Computed values

r²SCAN+rVV10 run on β-Si3N4(0001) with 6.0 OH and 6.0 NH per nm², etch step (*N)Si(OH)3 + H2O(g) → *NH + Si(OH)4(g) (H2O breaking the last Si-N back bond, with a neighbouring group of the surface as the proton's relay; once the site has reacted with 2 H2O), 1.50 nm² cell (remark: the reference surface relaxed to a lower form; the surface is metastable, as it has a lower form) finished: shorter formed N–H bond length, final state = 1.01 Å, length of the new N-H bond in the product, longer of two = 1.01 Å